Q: What does BEEF-vdW on rescaled rev-vdW-DF2 geometries give for the Rh_Mo defect 3.1 Å beneath the Si-terminated surface of tetragonal MoSi2(112) (remark: the same calculation in rev-vdW-DF2 missed its lab check on pure metals)?
A: The substitution energy of Rh for Mo relative to bulk Rh and bulk Mo is 0.22 eV and the energy change on moving the impurity to this site from an equivalent site 5.0 Å below the surface is -0.27 eV.

Q: What does B2GP-PLYP-D3(BJ)//ωB97X-D3(BJ) give for the gas-phase dissociative electron attachment e⁻ + WOCl4(OH2) → WOCl3(OH2) + Cl⁻ (remark: not checked against measurements)?
A: The thermodynamic energy threshold E_thr at 0 K is -0.77 eV.